First-principles data

- Fe3Tl2S4 (Ibam): DFT-LDA average DOS within approximately ±0.4 eV of the Fermi level 0.724 states/eV per atom
- Mo5Ge3 (C2/c), Re-for-Mo substitution (Re_Mo) (6-fold site), 1 out of 20: r2SCAN+SOC average DOS within approximately ±0.4 eV of the Fermi level 0.670 states/eV per atom
- MoAu4 (I4/m): DFT (PBEsol) average DOS within approximately ±0.4 eV of the Fermi level 1.015 states/eV per atom
- Fe2VC (Pna2_1): r2SCAN+rVV10 (remark: doubtful) average DOS within approximately ±0.4 eV of the Fermi level 0.608 states/eV per atom, spin polarization ratio near the Fermi energy -33.38 %, max. atomic spin moment ms 2.303 μB, energy relative to the composition-weighted average of V3C and Fe3C in their Pnma forms -23.54 meV atom⁻¹
- ordered HfTaS2.5Se1.5 (P3m1), neutral S on the Se site (S_Se) (site 2 of 3), 36 atoms per supercell: LAK average DOS within approximately ±0.4 eV of the Fermi level 0.327 states/eV per atom
- RhCu2In (I-4m2), neutral In-on-Rh antisite, 32-atom cell: DFT (PBEsol) average DOS within approximately ±0.4 eV of the Fermi level 0.381 states/eV per atom
- In2Ni4LaCa (Pmm2), neutral Ni on the Ca site (Ni_Ca), 32 atoms per supercell: hybrid DFT (HSE06) average DOS within approximately ±0.4 eV of the Fermi level 0.512 states/eV per atom
- NiRh3 (Fmmm): hybrid DFT (HSE06) average DOS within approximately ±0.4 eV of the Fermi level 0.574 states/eV per atom, spin polarization ratio near the Fermi energy -8.53 %, max. atomic spin moment ms 1.399 μB